Computed values

Formula; Space group; Case; Functional; Remark; Result
Ge3 N8 Zr3; #146; on the lattice of Zr3Si3N8; DFT-PBE; -; "mean distance to the nearest neighbour 1.900 Å; mean distance from the Ge site to its 4 nearest neighbours 1.870 Å"
zinc germanium dinitride; #160; +2.25% shear strain between [11-20] and [1-100]; DFT-PBE; -; "mean distance to the nearest neighbour 1.888 Å; shortest distance from Zn to its first shell of neighbours 1.983 Å; longest distance from Zn to its first shell of neighbours 2.120 Å"
scandium(III) phosphate; #82; +2.4% biaxial strain in the (001) plane, other dimensions held; DFT-PBE; -; "mean distance to the nearest neighbour 1.633 Å; shortest distance from O to its first shell of neighbours 1.559 Å; longest distance from O to its first shell of neighbours 1.559 Å"
Sr2HfTiO6; Pmm2; +4.5% shear strain between [010] and [100]; DFT-PBEsol; -; "mean distance to the nearest neighbour 2.087 Å; shortest distance from O to its first shell of neighbours 1.839 Å; longest distance from O to its first shell of neighbours 2.065 Å"
Al3 As5 Ga2; #160; on the lattice of In2Al3As5; DFT (LDA); -; "mean distance to the nearest neighbour 2.510 Å; mean distance from the Ga site to its 4 nearest neighbours 2.510 Å"
Cd1 Mg3 S4; #215; -4.5% biaxial strain in the (111) plane, other dimensions held; DFT-PBEsol; -; "mean distance to the nearest neighbour 2.379 Å; shortest distance from Mg to its first shell of neighbours 2.368 Å; longest distance from Mg to its first shell of neighbours 2.378 Å"
Al2 As2 Ga3 Sb3; #44; +5.4% shear strain between [001] and [010]; DFT-PBEsol; -; "mean distance to the nearest neighbour 2.517 Å; shortest distance from As to its first shell of neighbours 2.441 Å; longest distance from As to its first shell of neighbours 2.516 Å"
Cd1 S2 Zn1; #8; +3.6% shear strain between [100] and [010]; DFT-PBEsol; -; "mean distance to the nearest neighbour 2.373 Å; shortest distance from Zn to its first shell of neighbours 2.308 Å; longest distance from Zn to its first shell of neighbours 2.377 Å"
Co4 Nb1 Ti1; #216; +3% biaxial strain in the (110) plane, other dimensions held; DFT-PBEsol; -; "mean distance to the nearest neighbour 2.479 Å; shortest distance from Co to its first shell of neighbours 2.317 Å; longest distance from Co to its first shell of neighbours 2.415 Å"
Al4 Cu1 Ni3; #123; +3% uniaxial strain along [001], other dimensions held; DFT-PBEsol; -; "mean distance to the nearest neighbour 2.513 Å; shortest distance from Cu to its first shell of neighbours 2.545 Å; longest distance from Cu to its first shell of neighbours 2.545 Å"
B1 Li1 Se2; #156; on the lattice of LiBS2; DFT (LDA); -; "mean distance to the nearest neighbour 2.006 Å; mean distance from the Se site to its first shell of neighbours 2.033 Å"
Al1 In4 P5; #160; on the lattice of In4AlAs5; DFT-PBE; -; "mean distance to the nearest neighbour 2.608 Å; mean distance from the P site to its 4 nearest neighbours 2.641 Å"
PbSi3C4; P3m1; +1.5% uniaxial strain along [11-20], other dimensions held; DFT-PBE; -; "mean distance to the nearest neighbour 1.928 Å; shortest distance from Pb to its first shell of neighbours 2.156 Å; longest distance from Pb to its first shell of neighbours 2.327 Å"
H2 O4 Si1 Zn1; #6; on the lattice of H2CdSiO4; DFT-PBEsol; -; "mean distance to the nearest neighbour 1.404 Å; mean distance from the Zn site to its 14 nearest neighbours 2.495 Å"
Nb1 O8 Sc2 Ta1; #3; +2.4% uniaxial strain along [100], other dimensions held; DFT-PBEsol; -; "mean distance to the nearest neighbour 1.959 Å; shortest distance from Ta to its first shell of neighbours 1.910 Å; longest distance from Ta to its first shell of neighbours 2.139 Å"
NiSi2; I4/mcm; +2.4% biaxial strain in the (001) plane, other dimensions held; DFT-PBEsol; -; "mean distance to the nearest neighbour 2.443 Å; shortest distance from Ni to its first shell of neighbours 2.422 Å; longest distance from Ni to its first shell of neighbours 2.453 Å"
CuAu-I-type Ga₂AsSb; -; on the lattice of Al2AsSb; DFT-PBEsol; -; "mean distance to the nearest neighbour 2.538 Å; mean distance from the Ga site to its 4 nearest neighbours 2.567 Å"
CoF2; P42/mnm; +1.6% biaxial strain in the (001) plane, other dimensions held; DFT-PBEsol; -; "mean distance to the nearest neighbour 2.011 Å; shortest distance from Co to its first shell of neighbours 2.011 Å; longest distance from Co to its first shell of neighbours 2.060 Å"
zirconium chloride; #13; +3.6% shear strain between [001] and [010]; PBE+D3(BJ); -; "mean distance to the nearest neighbour 2.392 Å; shortest distance from Cl to its first shell of neighbours 2.322 Å; longest distance from Cl to its first shell of neighbours 2.686 Å"
Sn1 Ti3; #221; +1.5% uniaxial strain along [001], other dimensions held; DFT-PBE; -; "mean distance to the nearest neighbour 2.944 Å; shortest distance from Ti to its first shell of neighbours 2.944 Å; longest distance from Ti to its first shell of neighbours 2.966 Å"
Co1 Ni3 Si8; #47; +2% biaxial strain in the (001) plane, other dimensions held; DFT-PBE; -; "mean distance to the nearest neighbour 2.354 Å; shortest distance from Si to its first shell of neighbours 2.336 Å; longest distance from Si to its first shell of neighbours 2.389 Å"
Ga1 Ge1 H1 Sr1; #156; -; DFT-PBEsol; doubtful; "mean distance to the nearest neighbour 2.110 Å; mean distance from the Ga site to its first shell of neighbours 1.744 Å"
KNbO3; Pm-3m; +1.5% shear strain between [001] and [110]; DFT-PBEsol; -; "mean distance to the nearest neighbour 2.154 Å; shortest distance from K to its first shell of neighbours 2.802 Å; longest distance from K to its first shell of neighbours 2.832 Å"
Na3SbSe4; I-43m; on the lattice of Na3SbS4; DFT-r2SCAN; -; "mean distance to the nearest neighbour 2.657 Å; mean distance from the Se site to its first shell of neighbours 2.477 Å"
Br1 Cl1 Fe1; -; freestanding sheet, on the lattice of CuBrCl; DFT-PBEsol; -; "mean distance to the nearest neighbour 2.436 Å; height between the outermost atoms 2.972 Å; mean distance from the Fe site to its 4 nearest neighbours 2.464 Å"
Ba3 O9 Sn2 Zr1; #65; -2.25% biaxial strain in the (001) plane, other dimensions held; DFT-PBE; -; "mean distance to the nearest neighbour 2.225 Å; shortest distance from Ba to its first shell of neighbours 2.876 Å; longest distance from Ba to its first shell of neighbours 2.953 Å"
Ga1 In1 S2; -; freestanding sheet, on the lattice of InGaSe2; DFT-r2SCAN; -; "mean distance to the nearest neighbour 2.483 Å; height between the outermost atoms 4.727 Å; mean distance from the S site to its 3 nearest neighbours 2.483 Å"
lead zirconate titanate 50/50; #25; +2.25% biaxial strain in the (010) plane, other dimensions held; DFT-PBEsol; -; "mean distance to the nearest neighbour 2.035 Å; shortest distance from Pb to its first shell of neighbours 2.452 Å; longest distance from Pb to its first shell of neighbours 2.949 Å"
Ge1 O4 Ti1; #47; on the lattice of GeSiO4; DFT-PBEsol; -; "mean distance to the nearest neighbour 1.826 Å; mean distance from the Ti site to its 6 nearest neighbours 1.854 Å"
Mo1 O12 W3; #123; -3% uniaxial strain along [001], other dimensions held; DFT-PBEsol; -; "mean distance to the nearest neighbour 1.872 Å; shortest distance from O to its first shell of neighbours 1.845 Å; longest distance from O to its first shell of neighbours 1.907 Å"
AgCuCd; Imma; +1.5% uniaxial strain along [001], other dimensions held; DFT-PBEsol; -; "mean distance to the nearest neighbour 2.683 Å; shortest distance from Ag to its first shell of neighbours 2.603 Å; longest distance from Ag to its first shell of neighbours 3.105 Å"
Pt1 Se2 Te2 Zr1; -; freestanding sheet, +1.5% biaxial strain in its plane; DFT-r2SCAN; -; "mean distance to the nearest neighbour 2.628 Å; height between the outermost atoms 3.361 Å; shortest distance from Se to its first shell of neighbours 2.558 Å; longest distance from Se to its first shell of neighbours 2.676 Å"